When tetragonal Ga3BP4 (P-4m2, no. 115) (ε_biax = +2.25% in the (001) plane) is calculated with MACE-MPA-0+D3(BJ) (machine-learned potential) (remark: without LO-TO splitting), the highest phonon wavenumber at q = 0 (without LO–TO splitting) is 504 1/cm.